Simulation summary

Crystal & Symmetry & Case & Theory & Remark & Formation enthalpy [eV] \\
\hline
Ga1 Mg3 Ni2 & Fd-3m, #227 & neutral interstitial carbon atom, supercell size: 24 atoms, reference: pure elements & DFT (PBEsol) & - & 2.43 \\
Mo1 Se4 Sn1 & Cm, #8 & neutral molybdenum-site vacancy, supercell size: 36 atoms, reference: pure elements & PET-OMat-S (machine-learned potential) & doubtful: it includes the strain energy of another functional's geometry & 2.67 \\
Ag3 Pd12 Rh1 & P4/mmm, #123 & neutral silver-site vacancy (site 2 of 2), supercell size: 32 atoms, reference: pure elements & r2SCAN meta-GGA & - & 1.46 \\
Co1 In6 & P4/mmm, #123 & neutral indium-site vacancy (site 3 of 3), supercell size: 28 atoms, chemical potential limit: In-rich & r2SCAN meta-GGA & - & 0.05 \\